Computed values

benzene adsorbed on amorphous HfO2 with 6.7 OH per nm², adsorbed without dissociation, 0.84/nm² | r2SCAN+rVV10 (remark: one small patch, and a learned potential made the glass) | deformation energy of the substrate 0.04 eV | adsorbate preparation energy 0.01 eV | adsorbate-slab interaction energy, excluding deformation energies -0.78 eV | change in nonlocal dispersion energy on adsorption -0.42 eV
aqueous cleavage of the Ge-S bond of Ge(OH)3-SGeH3 (a cluster model of sulfur-passivated germanium) by H3PO4, 3 additional explicit water molecules, 1 M etchant, associative mechanism | ωB97M-V/C-PCM//B3LYP-D4 (remark: this method missed its lab check; the change with temperature is unreliable) | log10 of the pseudo-first-order Eyring rate constant per bond in s⁻¹ at 80 °C and 1 mol/L etchant -1.5 | log10 of the pseudo-first-order Eyring rate constant per bond in s⁻¹ at 160 °C and 1 mol/L etchant -1.0
one F atom on free-standing pristine monolayer h-BN, at the transition state for passing through | rev-vdW-DF2 on r2SCAN+rVV10 geometries (remark: bonds of the sheet break open) | net spin moment 1 μ_B
initially clean InP(110) after adsorption of 5.4 H atoms per nm², reaction 1/2 H2(g) → H(surface), 1.47 nm² supercell | (RPA+rSE)@PBEsol//r2SCAN+rVV10 (remark: r2SCAN+rVV10 missed its lab check on metals) | mean reaction energy between zero coverage and this coverage -0.14 eV
gas-phase reaction HfCpCl3 + Si(CH3)(OSiH3)3 → Hf(CH3)Cl3 + Si(OSiH3)3(cyclo[CHCHCHCHCH]), second reactant: a molecular model of a methyl; surface modeled: a low-k organosilicate | r2SCAN-D4//ωB97X-D3(BJ) (remark: not checked against measurements) | enthalpy of reaction at 298 K 173.1 kJ mol⁻¹
the gas-phase reaction AlH2(OEt) → AlH3 + MeCHO | transition-state theory on r2SCAN-D4//PBE0-D3(BJ) (remark: not checked against measurements; the saddle lies below the separated products) | log10 of the high-pressure-limit unimolecular rate constant k∞ in s⁻¹ at 200 °C -5.1 | log10 of the high-pressure-limit unimolecular rate constant k∞ in s⁻¹ at 300 °C -1.2 | log10 of the high-pressure-limit unimolecular rate constant k∞ in s⁻¹ at 400 °C 1.6
rutile titanium dioxide (No. 136), interstitial Cr (Cr(i)) | HSE (remark: a lower state may be missing; less sure for a partly filled d or f shell; the host's gap is unsure; this method missed its lab check) | trap level Et − Ev (4+/3+) 1.23 eV | trap depth Ec − Et (4+/3+) 2.18 eV | trap level Et − Ev (3+/+) 3.25 eV | trap depth Ec − Et (3+/+) 0.16 eV | trap level Et − Ev (+/0) 3.29 eV | trap depth Ec − Et (+/0) 0.12 eV
ordered Sc0.125Al0.875N (No. 8), substitutional La on the Al site (La(Al)), ordered compound, not a random alloy, Wyckoff site 2a, 4 × N at d_avg = 1.91 Å | r²SCAN | number of unpaired spins in charge state +1 1 | number of unpaired spins in charge state 0 0.0 | number of unpaired spins in charge state -1 1 | μ_La in the PAW sphere at defect charge state q = -1 0.15 μ_B